Simulation summary

[transition-state theory on optB88-vdW//r²SCAN+rVV10] clean TiN(100), reaction C4H4N* + H2 → pyrrole + H* at a full inhibitor layer of pyrrole (bound by pyrrole → C4H4N* + ½ H2; 3.9 per nm²), 1.78 nm² periodic slab, gas held at 10 Pa (remark: r2SCAN+rVV10 missed its lab check on layers' densities and losses): activation energy from the local Arrhenius slope for gaseous product desorption at 250 °C = 0.75 eV, log10 of the first-order rate constant for desorption of the gaseous product in s⁻¹ at 250 °C = 10.4